DFT results

formula	symmetry	theory	remark	result
MgCu2SiSe4	I-42m, no. 121	DFT-LDA	-	E_f -0.47 eV atom⁻¹
Ge7Se6Te	C2/m	PET-OMat-S (machine-learned potential)	-	E_f -0.18 eV atom⁻¹
RbCoCrF6	P312, no. 149	DFT (PBEsol)	-	lowest zone-center optical phonon frequency (negative if imaginary) 69.65 1/cm
ordered Si0.5Sn0.5	Fm-3m, no. 225	SCAN	doubtful: it includes the strain energy of another functional's geometry	energy per atom referenced to the P3m1 structure 288.1 meV atom⁻¹